orthorhombic InS (space group Pnnm), -1.5% biaxial strain in the (001) plane by DFT (PBEsol) -> strain energy 3.200 meV/atom, average of the two in-plane principal stresses (tension taken as positive) -1.531 GPa
PbSi4C5 (space group No. 160), +1.2% biaxial strain in the (0001) plane by DFT (PBE) -> strain energy 4.562 meV/atom, average of the two in-plane principal stresses (tension taken as positive) 5.204 GPa